{"compound": "HfO2 on SiO2/Si(110)", "system": "O atom (bonded to 2 Si at 1.59 Å with an angle of 146°; 1.9 Å into the amorphous SiO2 from the SiO2/HfO2 interface nearest the channel's upper face) in a stack", "method": "DFT-HSE06", "remark": "one small model of the interface", "intrinsic-atomic-orbital (IAO) charge of O (ground state) [e]": -0.92}
{"compound": "dissociation of SiH4* into SiH3* and H* on the Si-terminated C54 TiSi2(111) surface precovered with 10.3 Cl atoms/nm²", "system": "simulation cell of 1.36 nm² in the surface plane", "method": "RPBE//rev-vdW-DF2", "remark": "the layer has a lower arrangement that the search missed; the surface itself rearranges; counts from the reactant's rearranged layer; the top may be too high, as its layer is in a higher form than the reactant's; may include a further rebuilding of the surface; the clean surface's value is doubtful; it binds differently on the clean surface", "energy of the transition state less that on the clean surface, both relative to the gas [eV]": 1.87}